r²SCAN predicts that Pd substituting for Ag (site 2 of 3) in Ag3Cu5 (P4mm) (1 in 12) has an average DOS within approximately ±0.4 eV of the Fermi level of 0.284 states/eV per atom.